Calculations on MgNi2O3 (I4/mmm) with r2SCAN yield a mean atomic volume of 9.1 Å3/atom.
With r2SCAN, we obtain for dipotassium triselenide (Cmc2₁) an E_f of -0.95 eV atom⁻¹.
With r2SCAN, we obtain for K2Na(O2)2 (Ibam) a mass density of 2.62 g cm⁻³, an energy above the lowest-energy combination of other phases of -6 meV atom⁻¹ and a cohesive energy of the solid of 3.10 eV atom⁻¹.
Calculations on V2Mo2O11 (R-3m) with r²SCAN+U yield a mass density of 3.70 g cm⁻³ and an energy above the lowest-energy combination of other phases of 106 meV atom⁻¹.